Within DFT (r2SCAN), LaCu7O12 [Im-3, no. 204] is found to have a nearest neighbours (Cu–O) of 1.85 Å and a nearest neighbours (La–O) of 2.61 Å.

Within r2SCAN+U, LaNiIrO6 [P312, no. 149] is found to have a nearest neighbours (Ir–O) of 1.92 Å, a nearest neighbours (Ni–O) of 1.95 Å and a nearest neighbours (La–O) of 2.43 Å.

Within DFT (r2SCAN), Bi4V2O11 [P-1] is found to have a nearest neighbours (V–O) of 1.66 Å and a nearest neighbours (Bi–O) of 2.22 Å.

Sr5P4 [Cmce] was studied in r2SCAN+rVV10, where its nearest neighbours (P–P) equals 2.31 Å and its nearest neighbours (Sr–P) equals 3.03 Å.